1. low-density a-InGaZnO$_4$ (ρ = 4.75 g/cm³), H atom (neighbours In at 1.82 Å (which has 4 O), In at 2.11 Å (5 O); nearest O at 2.71 and 2.85 Å) at an O vacancy holding one H (charge +1; as H on metal; the missing O was bonded to 2 In and 1 Zn; nearest metals In at 1.7 Å, In at 2.4 Å, Ga at 3.1 Å, Zn at 3.3 Å and In at 3.6 Å): HSE06 on r2SCAN geometries (remark: such values missed their lab check, which had only other elements; a learned potential made the glass) quadrupole coupling C_Q of ²H 0.039 MHz, field-gradient asymmetry η 0.63